{"formula": "tetragonal CsHF2", "sg": "I4/mcm", "case": "neutral Cs vacancy, 32-atom cell, from the pure elements", "xc": "MACE-MPA-0 (machine-learned potential)", "defect formation energy [eV]": 4.34}
{"formula": "La2ScAlO6", "sg": "R-3", "xc": "MACE-MPA-0+D3(BJ) (machine-learned potential)", "volume per atom [Å³/atom]": 12.0}
{"formula": "(110)-oriented FeCu surface", "sg": "P4/mmm", "case": "t_film = 7.0 Å", "xc": "LDA (VWN)", "net magnetic moment μ [μB/atom]": 1.34}
{"formula": "lithium carbonate", "sg": "C2/m", "xc": "PBEsol", "highest Γ-point phonon frequency of the simulation cell [1/cm]": 1469}